Simulation summary

We ran DFT (PBEsol) on a sheet of WMoTe4 in C2/m (2 layers) and found that its valence band maximum below the vacuum level is 4.7 eV.

When the (11-20) surface of InGaSb2 in P3m1 (8.9 Å film) is calculated with DFT-LDA, the valence band maximum below the vacuum level is 4.9 eV.

We ran DFT (PBE) on the (010) surface of Cd5SeTe4 in R3m (4.6 Å film) and found that its valence band maximum below the vacuum level is 5.5 eV.

When the (11-20) surface of Al3As2Sb in P3m1 (4.2 Å film) is calculated with HSE06@PBE, the valence band maximum below the vacuum level is 5.8 eV.

We ran PBE+D3(BJ) on a 2D sheet of Sc2Sb2S3Te3 in No. 8 (layer number N = 1) (remark: doubtful) and found that its valence band maximum below the vacuum level is 5.3 eV.

When a sheet of BN in P-6m2 (1 layer) is calculated with DFT (PBEsol), the valence band maximum below the vacuum level is 5.9 eV.

We ran DFT (PBE) on In2Ga2P3As(11-20) surface in No. 160 (8.2 Å thin film) and found that its valence band maximum below the vacuum level is 5.2 eV.

When ordered Mg0.75Zn0.25O(110) surface in No. 123 (4.2 Å thin film) is calculated with DFT (PBEsol), the valence band maximum below the vacuum level is 4.9 eV.

When a slab cut parallel to the (10-10) plane of Sc2AlN3 (parent-cubic {211} orientation, thickness of about 8 Å, with replacement of the outermost scandium by yttrium) is calculated with DFT (PBEsol), the valence band maximum below the vacuum level is 2.8 eV.

When In4GaP3As2(11-20) surface in No. 160 (6.2 Å thin film) is calculated with DFT (PBEsol), the valence band maximum below the vacuum level is 5.1 eV.

We ran DFT (PBE) on ordered InP0.2As0.8(100) surface in No. 119 (8.7 Å thin film) and found that its valence band maximum below the vacuum level is 4.9 eV.

When the (11-20) surface of Ga4AlAs5 in Cm (8.1 Å film) is calculated with MS2, the valence band maximum below the vacuum level is 5.3 eV.